First-principles data

formula, space group, system, functional, remark, result
Pn-3m Cu2O(111) on P-3m1 Ba5Nb4O15(0001), -, -, r2SCAN+rVV10, -, ideal work of separation 0.994 J m⁻²; shortest interatomic distance across the interface 1.91 Å; interfacial dipole energy 2.48 eV
cubic ScS (100)/zinc-blende AlSb (110) contact, -, -, r2SCAN+rVV10 with HSE06 band edges, this method failed a lab check: a barrier's change between two metals on one substrate, n-type SBH 1.17 eV; p-type SBH 0.380 eV
cubic ZrOS (110) with a cubic SrF2 (110) overlayer, -, -, r2SCAN+rVV10 with HSE06 band edges, -, ΔEv (SrF2 relative to ZrOS) -3.92 eV; ΔEc (SrF2 relative to ZrOS) 1.67 eV
In0.25Al0.75N/AlN on Al0.75Ga0.25N(10−10), -, -, HSE06 with spin–orbit coupling, -, calculated bandgap of AlN 5.57 eV
"fluorite-type HgF2 (110) with a tetragonal SnF4 (001) overlayer, coincidence cell 2", -, -, r2SCAN+rVV10 with HSE06 band edges, -, ΔEv (SnF4 relative to HgF2) -4.41 eV; ΔEc (SnF4 relative to HgF2) -1.36 eV
single-layer Sb2Te3 contacted by Ta2Se, -, -, r2SCAN+rVV10, -, unrelaxed work of separation W_sep 0.332 J m⁻²; sheet-to-surface distance 3.35 Å; WF of the contact 3.75 eV; vacuum-level shift ΔE_vac upon sheet adsorption 0.444 eV
Hf3SiC2, P6_3/mmc, partner: Cu(111), r2SCAN+rVV10, -, work of adhesion to Cu(111) (r2SCAN+rVV10) 1.64 J m⁻²
cubic NaCl (100) deposited on monoclinic Y2Si2O7 (110), -, -, r2SCAN+rVV10, -, ideal work of separation 0.568 J m⁻²; shortest interatomic distance across the interface 2.28 Å; interfacial dipole energy -0.585 eV
BaC6, P6_3/mmc, -, r2SCAN, -, compression modulus 147 GPa
ZnS2, Pa-3, -, r2SCAN, -, volume per atom 18 Å^3/atom
Ta3TiC2, P2_1/c, NM calculation, r2SCAN, -, mass density 12.47 g/cm³; crystal binding energy relative to isolated atoms 7.98 eV per atom; Fermi-level density of states 0.542 per eV per atom
"R-3m Y2C(10-14) on P63mc Ru7B3(10-10), fit 2", -, -, r2SCAN+rVV10, -, ideal work of separation 3.86 J m⁻²; shortest interatomic distance across the interface 1.57 Å; work function difference (Y2C minus Ru7B3) -2.01 eV
bcc Mo (111) deposited on hexagonal MgTe (10-10), -, -, r2SCAN+rVV10, -, shortest interatomic distance across the interface 2.75 Å; interfacial dipole energy -0.765 eV
Y3P, P6_3/mmc, -, PBEsol, -, compression modulus 49 GPa
tetragonal CoSn2 (101) deposited on tetragonal Ba2PbO4 (001), -, -, r2SCAN+rVV10, -, shortest interatomic distance across the interface 2.01 Å; interfacial dipole energy 2.17 eV
fcc Pt (100) deposited on chalcopyrite ZnSnSb2 (100), -, -, r2SCAN+rVV10, -, shortest interatomic distance across the interface 2.48 Å; interfacial dipole energy 1.07 eV
hexagonal WSe2 (0001) deposited on trigonal Pr2O3 (0001), -, -, r2SCAN+rVV10, -, ideal work of separation 0.362 J m⁻²; shortest interatomic distance across the interface 3.13 Å; interfacial dipole energy -0.00247 eV
tetragonal AlInP2 (100) [zincblende (110)] with a monoclinic Ga2O3 (100) overlayer, -, -, r2SCAN+rVV10 with HSE06 band edges, -, ΔEv (Ga2O3 relative to AlInP2) -2.87 eV; ΔEc (Ga2O3 relative to AlInP2) -0.889 eV
MnThGeO, P4/nmm, -, r2SCAN, -, volume per atom 18 Å^3/atom
Zr4Sc5N10, C2/m, -, r2SCAN, -, total magnetic moment per atom 0.0 μB per atom
orthorhombic AlInN2 (110) [wurtzite (10-10)] with a hexagonal BeO (10-10) overlayer, -, -, r2SCAN+rVV10 with HSE06 band edges, -, ΔEv (BeO relative to AlInN2) -2.72 eV; ΔEc (BeO relative to AlInN2) 4.36 eV
AlP (110) with a K overlayer, -, -, r2SCAN, -, specific interfacial energy 0.380 J m⁻²
SnS2/WSi2N4 bilayer, -, -, r2SCAN+rVV10 with HSE06 band edges, this method failed a lab check: barrier for holes, ΔEv (WSi2N4 relative to SnS2) 1.69 eV
Pnma SrNbO3(100) on F-43m GaAs(110), -, -, r2SCAN+rVV10, -, shortest interatomic distance across the interface 1.94 Å; interfacial dipole energy -1.10 eV